Computed values

cubic cuprous oxide (Cu2O) (space group Pn-3m), +3% uniaxial strain along [110]; r²SCAN (remark: without LO-TO splitting); highest optical phonon frequency at Γ: 651 cm^-1 [expt.: unstrained Cu2O (Pn-3m): highest zone-centre phonon = 79 meV (Γ4- (Γ15-) mode)]
Zr5RuAl4 (space group P4/mmm); r2SCAN+D3(BJ); average volume per atom: 19 A^3/atom
monoclinic palladium diarsenide (PdAs2) (space group C2/c); r²SCAN (remark: without LO-TO splitting); highest optical phonon frequency at Γ: 267 cm^-1
cubic TaAlRu4 (space group F-43m); MACE-MPA-0 (machine-learned potential); average volume per atom: 15 A^3/atom
coesite (SiO2) (space group C2/c), +2.4% biaxial strain in the (100) plane, other dimensions held; r2SCAN+D3(BJ); direction-averaged optical dielectric constant: 2.503; long-wavelength refractive index n∞ averaged over polarisation directions: 1.582 [expt.: unstrained SiO2 (coesite, C2/c): refractive index = 1.595 (at 589 nm, mean index, natural mineral); unstrained SiO2 (α-quartz, P3121): electronic permittivity = 2.4]
orthorhombic Hf6W3PdAu2 (space group Cmmm); r²SCAN; average volume per atom: 19 A^3/atom
monoclinic Sr2LaNbO6 (space group C2/m), on the lattice of Ba2LaNbO6; PBEsol (remark: without LO-TO splitting); highest optical phonon frequency at Γ: 701 cm^-1
tetragonal SnSiGe2 (space group P-4m2), at 1 GPa; r²SCAN; calculated lowest direct band-gap energy E_dir: 0.432 eV
LuNbS4 (space group P2/c); vdW-DF2 (remark: doubtful: it includes the strain energy of another functional's geometry); formation energy per atom: -1.5 eV atom⁻¹
rhombohedral MoV2TaC4 (space group R3m); PET-OMat-S (machine-learned potential) (remark: without LO-TO splitting); highest optical phonon frequency at Γ: 671 cm^-1
orthorhombic Fe6Al3V2Si (space group Cmmm); MACE-MPA-0 (machine-learned potential); formation energy per atom: -0.4 eV atom⁻¹
monoclinic Na2LiNb3O6 (space group Cm); r²SCAN; average distance from Li to its 6 nearest neighbors: 2.267 Å; average distance from Na to its 6 nearest neighbors: 2.296 Å